First-principles data

formula, space group, case, theory, remark, result
In₃Al₃S₂Te₄, Cm, -, r2SCAN+D3(BJ), -, electron effective mass 0.45 m_e
LuCu3P2, P-3m1, -, PBEsol, -, lowest optical phonon frequency at Γ (imaginary shown as negative) 93.95 cm-1
La2CdS4, Fd-3m, -, PBEsol, -, bulk modulus 59 GPa
AgBi₃O₆, P2/m, keeping the CuBi₃O₆ lattice, mBJ, doubtful, electron effective mass 1.75 m_e
HfSnSe₂Te₂, Cm, keeping the HfTiSe₂Te₂ lattice, r2SCAN+D3(BJ), -, bulk modulus 46 GPa
Co₂Cu₅Al, R3̄m, -, MACE-MPA-0 (machine-learned potential), -, average volume per atom 12.1 Å³ per atom
IrRh6In, P4/mmm, -, PBEsol, -, DOS within ~0.2 eV of EF 0.883 states/eV per atom
Rh₂CuNiAl₂, Cmmm, -, PET-OMat-S (machine-learned potential), -, isotropic shear modulus μ (Hill approximation) 40.20 GPa; VRH Young's modulus 107.6 GPa; maximum phonon frequency at Γ (simulation cell) 409.5 cm-1; relative energy vs. Fmm2 ordering -9.558 meV per atom; Poisson's ratio from the Hill-averaged bulk and shear moduli 0.338; polycrystalline longitudinal sound velocity 4.945 km/s
Ir₆Al₅Si, Cmmm, -, HSE06, -, DOS within ~0.4 eV of EF 0.409 states/eV per atom
Ta2W3C2N3, P3m1, -, LDA, -, DOS within ~0.2 eV of EF 0.212 states/eV per atom
Co3CuAl2, P3m1, at 1.5 GPa, r²SCAN, -, DOS within ~0.2 eV of EF 0.470 states/eV per atom; spin polarization around the Fermi energy -27.26 %; largest local magnetic moment (spin contribution) 1.724 μB
Pd2PtAuZn, Cmcm, -, PET-OMat-S (machine-learned potential), -, isotropic shear modulus μ (Hill approximation) 44.49 GPa; VRH Young's modulus 122.2 GPa; Poisson's ratio from the Hill-averaged bulk and shear moduli 0.373; polycrystalline longitudinal sound velocity 3.910 km/s; transverse elastic wave velocity in the polycrystal 1.760 km/s; Debye temperature (elastic) 237.0 K